Computed values

| Compound | Space group | System | Theory | Remark | Result |
|---|---|---|---|---|---|
| monoclinic ZrO2 | P21/c | As on O's site, charge +2, spin 1/2, on the O site with 3 Zr at a mean 2.09 Å, about C1 symmetry | hybrid DFT (HSE06) | this charge is never the stable one | sum of As atomic spin populations 0.52 electrons; sum of O atomic spin populations 0.32 electrons; sum of Zr atomic spin populations 0.17 electrons |
| cubic Mo | No. 229 | free-standing (110) slab, 1.12 nm thick,, 5 atomic layers, with 7.1 Cl atoms/nm² adsorbed in an ordered layer on the top face | RPBE on rescaled r2SCAN geometries | this method missed its lab check on elements' work functions | average work function of the top and bottom surfaces 4.40 eV |
| the third transition state in the aqueous cleavage of the Si-N bond of Si(NH2)2F-NHSiH3 (a cluster model of silicon nitride) by water (helped by NH4⁺) | - | 3 further explicit waters, etchant at 1 mol/L, associative path; at this point: 2 H transfers | B3LYP-D4/C-PCM | - | length of the Si–N bond to the leaving group 1.721 Å; imaginary-mode frequency νi (magnitude) 970 1/cm |
| fifth transition state in the aqueous cleavage of the Si-N bond of Si(NH2)3-NHSiH3 (a cluster model of silicon nitride) by water (helped by ethylenediamine) | - | 3 further explicit waters, etchant at 1 mol/L, associative path; at this point: H transfer | ωB97M-V/SMD//B3LYP-D4 | - | Wiberg bond index of the Si–N bond to the leaving group 0.44; intrinsic atomic orbital (IAO) charge on the Si center 1.71 e; IAO charge q(N) of the leaving atom -0.95 e |
| α-cristobalite SiO2(101) with 4.9 single silanols per nm² | - | C atom (in a molecule with no bond to the surface; bonded to 2 H and 2 C; one of 2 alike) of intact adsorbed (benzene)(1,3-cyclohexadiene)ruthenium, coverage 0.61 per nm² | HSE06 ΔSCF on r2SCAN+rVV10 geometries | its lab check passed, but had no case like this | C 1s core-electron binding energy (CEBE) from the adsorbate-free substrate's vacuum level on a scale anchored to one measured line 289.97 eV |
| OH-terminated bixbyite In2O3(111) with a bridging OH density of 3.4 nm⁻² | - | surface O atom (bonded to In, and to Mo of the adsorbate; 0.8 Å above the adsorbate-free surface's top heavy atom) beside the adsorbed product of the step O-H* + MoO2Cl2 → O-MoO2Cl* + HCl, coverage 0.56 per nm² | r2SCAN on r2SCAN+rVV10 geometries | the product may have lower forms; less sure, as electrons probably drifted into a level that the hole pulls down | final-state partial charge on O from Bader analysis, including the charge of the core hole -0.60 e |
| a-Al2O3 (7.2 OH/nm²) | - | reaction Ru(C6H6)(chd) → Ru(C6H6)* + chd (with further changes of bonds; Ru(C6H6)(chd) = (benzene)(1,3-cyclohexadiene)ruthenium), 1.11 nm² cell | ωB97M-V//r2SCAN+rVV10 | not checked against measurements; one patch of a glass that a learned potential made; other bonds change too; the slab has a lower form | final-state energy with products adsorbed, relative to reactants at infinite separation -0.59 eV; overall energy change of reaction from isolated reactants to isolated products -0.02 eV; energy required to desorb the gaseous product 0.57 eV |
| amorphous In-Ga-Zn oxide (In:Ga:Zn = 3:1:2) | - | In atom (bonded to 6 O; 3.95 Å from the defect) at interstitial H (charge -1; as a hydroxyl; nearest metals Ga at 2.3 Å, In at 2.7 Å, In at 2.7 Å, Zn at 3.1 Å and In at 3.2 Å) | LAK on r2SCAN geometries | such values missed their lab check, which had only other elements; a learned potential made the glass; metals trap two of the electrons, and in HSE06 such forms are almost never as stable as charge +1; includes a lasting rearrangement of the glass | ¹¹⁵In C_Q -248 MHz |